First-principles data

clean (110) surface of NiAl, Cl atom (bonded to Al and 2 Ni of the surface) of reacted GaCl3 (split into Cl2Ga (on Al and Ni) and Cl (on Al and Ni)), surface coverage 1.08 nm⁻²; r2SCAN on r2SCAN+rVV10 geometries (remark: other products may be lower); Bader atomic charge q(Cl) in the electronic ground state -0.71 e; Bader charge of Cl with the core hole (hole charge included) -0.14 e; ΔN_Bader of the adsorbate (core-hole state minus ground state, overestimates charge transfer) 0.49
HNEt2 adsorbed on bare Ir(111), adsorbed without dissociation, 0.98/nm²; vdW-DF2 (remark: the same calculation in r2SCAN+rVV10 missed its lab check); binding energy to the surface (negative if bound) -1.09 eV
gaseous ZrCl2Br⁻, singlet, anion of: bromodichlorozirconium; ωB97X-D3(BJ) (remark: a ground state's spin is unsure); harmonic vibrational wavenumber (mode 1 of 6, in increasing order) 38 1/cm; harmonic vibrational wavenumber (mode 2 of 6, in increasing order) 67 1/cm; harmonic vibrational wavenumber (mode 3 of 6, in increasing order) 75 1/cm; harmonic vibrational wavenumber (mode 4 of 6, in increasing order) 223 1/cm; harmonic vibrational wavenumber (mode 5 of 6, in increasing order) 335 1/cm; harmonic vibrational wavenumber (mode 6 of 6, in increasing order) 346 1/cm
gas-phase reaction HfCp2Cl2 + SiH(NH2)3 → HfHCp2Cl + SiCl(NH2)3, second reactant: a molecular model of a hydride on nitride; surface modeled: silicon nitride; PW6B95-D3(BJ)//ωB97X-D3(BJ) (remark: not checked against measurements); reaction enthalpy ΔHr (298 K) 57.1 kJ/mol